Computed values

HgSb2 (P-3m1) by HSE06 -> calculated band gap 0.0 eV
Th2S3 (Pnma) by r²SCAN+rVV10 -> shear modulus 50 GPa, Young's modulus 128 GPa
Ca6Ga7O16 (I-43d) by r2SCAN -> density 3.53 g/cm³, energy above competing phases 46 meV/atom, cohesive energy 5.22 eV/atom, states at Fermi level 0.06 per eV per atom
(010) HfZr7 surface (Immm) by r2SCAN (remark: on the Zr side of (010), next to Zr) -> energy of H2O's fragments side by side in r2SCAN -3.33 eV
Cd2ZnSe3 (Cc) by r²SCAN+rVV10 -> volume 26 Å³/atom
Zr3TlO (Cmcm) by r2SCAN -> bulk modulus 134 GPa
Al8SbAs7 (F-43m), zinc replacing aluminum (Zn_Al) by r²SCAN, against HSE06's band edges -> defect's acceptor level, above the valence-band top 0.43 eV, defect's deepest level, from the nearer band edge 0.43 eV
Cu3Se2S (Imm2) by r²SCAN+rVV10 -> net moment 0.0 μB/atom